{"formula": "zinc-blende GaP", "sg": "F-43m", "case": "Sn substituting for P, 1 in 16", "xc": "PBE", "remark": "doubtful: it includes the strain energy of another functional's geometry", "substitution energy [eV]": 2.06}
{"formula": "Hf₃GeO₈", "sg": "P4̄3m, No. 215", "case": "Y atom occupying a Hf lattice site, 1/6 substitution", "xc": "PBE", "remark": "doubtful", "net spin magnetic moment per cell [μ_B]": 1}
{"formula": "CuAl₃ intermetallic", "sg": "R3̄m, No. 166", "xc": "EAM (force field)", "volume per atom [Å³/atom]": 14.4}
{"formula": "indium gallium aluminum arsenide InGaAlAs₃", "sg": "Cm, No. 8", "xc": "PET-OMAD-S+D3(BJ) (machine-learned potential)", "Hill-averaged shear modulus G_H [GPa]": 30.72, "aggregate Young's modulus Y (VRH) [GPa]": 79.80}